Computed values

Within DFT-PBE, LiGeTaO₅ (space group C2/c) is found to have a mean electron effective mass of 1.02 m_e.